Simulation summary

* monoclinic InTi (space group P2_1/m): rMS-RPBEl (remark: doubtful) mean Fermi speed 2.376 10⁵ m/s
* cubic CoW (space group Pm-3m): r²SCAN (remark: not the ground state; doubtful) mean Fermi speed 4.987 10⁵ m/s
* anti-CdI2-type CTa2, +1.2% [11-20]/[1-100] shear strain: r²SCAN (remark: doubtful) mean Fermi speed 4.537 10⁵ m/s
* tetragonal InK2Sr (space group P4/mmm): GGA-PBEsol (remark: doubtful) mean Fermi speed 2.908 10⁵ m/s